a mean-field microkinetic model on rev-vdW-DF2 (worse than guessing on published processes) gives AB-type thermal ALD of CoSi₂ (A = Co(acac)3, B = Si₂H₆) on the Co,Si-terminated CoSi₂(110) surface (doses: 10 Pa for 2 s then 100 Pa for 10 s, with 5 s purges, acac: acetylacetonate) (remark: this model missed its lab check; the model has no sink for the precursor's carbon, so any that stays limits growth; no growth of CoSi2, with solid C favoured; that may be false, as this functional puts deposition too far uphill) a net per-cycle Co growth at 200 °C of 0.00 atoms/nm², a net per-cycle Si growth at 200 °C of 0.00 atoms/nm², a net per-cycle Co growth at 300 °C of 0.00 atoms/nm², a net per-cycle Si growth at 300 °C of 0.00 atoms/nm², a net per-cycle Co growth at 400 °C of 0.00 atoms/nm² and a net per-cycle Si growth at 400 °C of 0.00 atoms/nm².

a mean-field microkinetic model on optB88-vdW//rev-vdW-DF2 (worse than guessing on published processes) gives the thermal Co(Me-amd)2/O₂/NH₃ ALD process for Co on Co(0001) (doses: 10 Pa for 2 s then 100 Pa for 10 s then 100 Pa for 10 s, with 5 s purges, Me-amd: N,N'-dimethylacetamidinate) (remark: this model missed its lab check; the model has no sink for the precursor's carbon, so any that stays limits growth; saturation is unsure, as dense layers rebuild the surface; no growth of Co, with solid Co3O4 favoured; that may be false, as this functional puts deposition too far uphill) a net per-cycle Co growth at 100 °C of 0.00 atoms/nm² and a net per-cycle Co growth at 200 °C of 0.00 atoms/nm².